Computed values

Q: What does transition-state theory on HSE06-D3(BJ)//r2SCAN+rVV10 give for the reaction O-Co(iPr-amd)* + H2 → O-CoH* + HiPr-amd (co-reactant's ligand exchange; following O-H* + Co(iPr-amd)2 → O-Co(iPr-amd)* + HiPr-amd; the grafted Co is bonded to one O and one OH of the surface; iPr-amd = N,N'-diisopropylacetamidinato) on α-cristobalite SiO2(101) surface with a single-silanol density of 4.9 nm⁻² (1.63 nm² slab cell) (remark: r2SCAN+rVV10 missed its lab check on barriers; the products lie above the transition state; the reference surface isn't in its lowest form; the reference surface relaxed to a lower form)?
A: The log10 of the reaction rate per free site in s⁻¹ from the gas at 1 Torr and 100 °C is -3.5, the log10 of the reaction rate per free site in s⁻¹ from the gas at 1 Torr and 200 °C is -2.0, the log10 of the reaction rate per free site in s⁻¹ from the gas at 1 Torr and 300 °C is -1.0 and the log10 of the reaction rate per free site in s⁻¹ from the gas at 1 Torr and 400 °C is -0.3.

Task: estimate the transition-state theory on rev-vdW-DF2//r2SCAN+rVV10 result for the reaction O-H* + GaMe3 → O-GaMe2* + CH4 (first ligand exchange) on hydroxylated α-Al2O3(0001) with 5.1 terminal and 5.1 bridging OH per nm² (periodic cell with a 1.37 nm² cross section) (remark: r2SCAN+rVV10 missed its lab check on barriers).
Answer: log10 of the reaction rate per free site (s⁻¹) from the gas phase at 1 Torr and 100 °C 0.6, log10 of the reaction rate per free site (s⁻¹) from the gas phase at 1 Torr and 200 °C 0.3, log10 of the reaction rate per free site (s⁻¹) from the gas phase at 1 Torr and 300 °C 0.1, log10 of the reaction rate per free site (s⁻¹) from the gas phase at 1 Torr and 400 °C 0.0, log10 of the rate constant (s⁻¹) for reaction from the adsorbed state at 100 °C 4.6 and log10 of the rate constant (s⁻¹) for reaction from the adsorbed state at 200 °C 6.2

Q: What does transition-state theory on ωB97M-V//r2SCAN+rVV10 give for the reaction Si3H8(g) + H* → Si2H5* + SiH4(g) (exchange with a surface group; the molecule's Si atom gives one of its own H atoms to the leaving group, and takes the surface's) at a surface Ge atom on H-terminated Ge(001)-(2×1) (2.56 nm² slab cell) (remark: not checked against measurements)?
A: The log10 of the reaction rate per free site in s⁻¹ from the gas at 1 Torr and 300 °C is -10.5, the log10 of the reaction rate per free site in s⁻¹ from the gas at 1 Torr and 400 °C is -8.7, the log10 of the reaction rate per free site in s⁻¹ from the gas at 1 Torr and 500 °C is -7.3, the log10 of the rate constant in s⁻¹ from the adsorbed state at 300 °C is -3.5, the log10 of the rate constant in s⁻¹ from the adsorbed state at 400 °C is -1.0 and the log10 of the rate constant in s⁻¹ from the adsorbed state at 500 °C is 0.8.

Q: What does transition-state theory on RPBE//r2SCAN+rVV10 give for the ligand transfer F* + SnCl4 → Cl* + SnFCl3, which hands Cl to a top Zr atom (originally bonded to 6 F) on beta-ZrF4 (-111) (lateral cell area of 1.80 nm²) (remark: r2SCAN+rVV10 missed its lab check on barriers; a lower path may exist; the products lie above the transition state; the saddle may be that of another motion)?
A: The log10 of the reaction rate per free site (s⁻¹) from the gas at 1 Torr and 150 °C is -14.5, the log10 of the reaction rate per free site (s⁻¹) from the gas at 1 Torr and 250 °C is -11.7 and the log10 of the reaction rate per free site (s⁻¹) from the gas at 1 Torr and 350 °C is -9.7.

Task: estimate the transition-state theory on RPBE//r2SCAN+rVV10 result for the reaction GeH3Cl(g) → GeH3* + Cl* (dissociative adsorption) at two neighbouring rebonded atoms at a step's foot (bare Si and bare Si) on H-covered Si(001)-(2×1) with rebonded SB step edges, apart from the reacting sites (4.73 nm² slab cell) (remark: r2SCAN+rVV10 missed its lab check on barriers; a lower path may exist).
Answer: log10 of the reaction rate per free site in s⁻¹ from the gas at 1 Torr and 400 °C 0.2, log10 of the reaction rate per free site in s⁻¹ from the gas at 1 Torr and 600 °C 0.7, log10 of the reaction rate per free site in s⁻¹ from the gas at 1 Torr and 800 °C 1.0 and log10 of the reaction rate per free site in s⁻¹ from the gas at 1 Torr and 1000 °C 1.3

Task: estimate the transition-state theory on RPBE//r2SCAN+rVV10 result for the etch step NF3(g) → F (on 1 C) + NF2 (near the surface, with no covalent bond to it) (NF3 breaking its N-F bond) on bare diamond(100)-(2×1) with unbuckled dimers (periodic slab with a lateral area of 1.01 nm²) (remark: not checked against measurements; its electronic state is in doubt; r2SCAN+rVV10's magnetism here may be an artefact).
Answer: log10 of the reaction rate per free site in s⁻¹ from the gas phase at 1 Torr and 25 °C -6.9, log10 of the reaction rate per free site in s⁻¹ from the gas phase at 1 Torr and 250 °C -2.8 and log10 of the reaction rate per free site in s⁻¹ from the gas phase at 1 Torr and 600 °C -0.4

Q: What does transition-state theory on HSE06-D3(BJ)//r2SCAN+rVV10 give for the etch step (*N)2(*NH)Si(OCH3) + HCl(g) → (*N)2(*NH)SiCl + CH3OH(g) (HCl replacing OCH3) on β-Si3N4(0001) with 6.0 × 10¹⁴ NH2/cm² and 6.0 × 10¹⁴ NH/cm² (periodic slab with a lateral area of 1.50 nm²) (remark: r2SCAN+rVV10 missed its lab check on barriers; a higher saddle may lie on the way; the saddle may be that of another motion)?
A: The log10 of the reaction rate per free site in s⁻¹ from the gas phase at 1 Torr and 250 °C is -10.1 and the log10 of the reaction rate per free site in s⁻¹ from the gas phase at 1 Torr and 600 °C is -4.6.

Task: estimate the transition-state theory on r2SCAN+rVV10 result for the reaction O-Ti(OiPr)3* + H2O → O-Ti(OH)(OiPr)2* + iPrOH (co-reactant's ligand exchange; following O-H* + Ti(OiPr)4 → O-Ti(OiPr)3* + iPrOH; the grafted Ti is bonded to two O of the surface) on hydroxylated monoclinic ZrO2(-111), with 4.5 bridging OH per nm² (1.33 nm² cell) (remark: this method missed its lab check on barriers; the products lie above the transition state).
Answer: log10 of the reaction rate per free site (s⁻¹) from the gas phase at 1 Torr and 100 °C 0.4, log10 of the reaction rate per free site (s⁻¹) from the gas phase at 1 Torr and 200 °C 0.7, log10 of the reaction rate per free site (s⁻¹) from the gas phase at 1 Torr and 300 °C 1.0, log10 of the reaction rate per free site (s⁻¹) from the gas phase at 1 Torr and 400 °C 1.2, log10 of the rate constant (s⁻¹) for reaction from the adsorbed state at 100 °C 2.9 and log10 of the rate constant (s⁻¹) for reaction from the adsorbed state at 200 °C 4.7

Q: What does transition-state theory on HSE06-D3(BJ)//r2SCAN+rVV10 give for the reaction H2 → H* + H* (dissociative adsorption) on bare GaAs(110) (1.35 nm² cell) (remark: r2SCAN+rVV10 missed its lab check on barriers)?
A: The log10 of the reaction rate per free site in s⁻¹ from the gas at 1 Torr and 100 °C is -12.5, the log10 of the reaction rate per free site in s⁻¹ from the gas at 1 Torr and 200 °C is -9.0, the log10 of the reaction rate per free site in s⁻¹ from the gas at 1 Torr and 300 °C is -6.8 and the log10 of the reaction rate per free site in s⁻¹ from the gas at 1 Torr and 400 °C is -5.2.

Q: What does transition-state theory on HSE06-D3(BJ)//r2SCAN+rVV10 give for the etch step (*NH)2(*O)SiF + HF(g) → (*NH)(*O)SiF2 + *NH2 (HF breaking the Si-N back bond, with a neighbouring group of the surface as the proton's relay) on amorphous Si2N2O with 1.7 NH2, 3.4 OH and 3.4 NH per nm² (at a site where one Si atom starts bonded to F at 1.59, O at 1.64, N at 1.69, N at 1.71 Å, 1.18 nm² cell) (remark: r2SCAN+rVV10 missed its lab check on barriers; its edge-sharing tetrahedra may be unusually reactive; one patch of a glass that a learned potential made; one site of one small amorphous model; the surface is metastable, as it has a lower form)?
A: The log10 of the reaction rate per free site (s⁻¹) from the gas at 1 Torr and 250 °C is -3.6, the log10 of the reaction rate per free site (s⁻¹) from the gas at 1 Torr and 600 °C is -1.3, the log10 of the rate constant (s⁻¹) from the adsorbed state at 25 °C is -12.1, the log10 of the rate constant (s⁻¹) from the adsorbed state at 250 °C is -1.5 and the log10 of the rate constant (s⁻¹) from the adsorbed state at 600 °C is 4.0.

Task: estimate the transition-state theory on HSE06-D3(BJ)//r2SCAN+rVV10 result for the ligand transfer F* + SiBr4 → Br* + SiFBr3, which hands Br to a top Hf atom (originally bonded to 5 F and 3 O) on fluorinated monoclinic HfO2(-111), with 18.3 F per nm² (1.31 nm² cell) (remark: r2SCAN+rVV10 missed its lab check on barriers; a higher saddle may lie on the way; a lower path may exist; the products lie above the transition state; the starting site has a lower form; the surface is metastable, as it has a lower form).
Answer: log10 of the reaction rate per free site (s⁻¹) from the gas at 1 Torr and 150 °C -6.1, log10 of the reaction rate per free site (s⁻¹) from the gas at 1 Torr and 250 °C -4.9, log10 of the reaction rate per free site (s⁻¹) from the gas at 1 Torr and 350 °C -4.0, log10 of the rate constant (s⁻¹) from the adsorbed state at 150 °C -1.9, log10 of the rate constant (s⁻¹) from the adsorbed state at 250 °C 0.8 and log10 of the rate constant (s⁻¹) from the adsorbed state at 350 °C 2.6

Task: estimate the transition-state theory on r2SCAN+rVV10 result for the reaction PH3(g) → PH2* + H* (dissociative adsorption) at neighbouring atoms of two dimers in one row (bare Ge and bare Ge) on clean silicon (001) surface with a 2×1 reconstruction (2.36 nm² slab cell) (remark: this method missed its lab check on barriers; a state with two lone dangling bonds may have a lower, spin-polarized form).
Answer: log10 of the reaction rate per free site in s⁻¹ from the gas at 1 Torr and 600 °C 4.7, log10 of the reaction rate per free site in s⁻¹ from the gas at 1 Torr and 800 °C 4.4 and log10 of the reaction rate per free site in s⁻¹ from the gas at 1 Torr and 1000 °C 4.1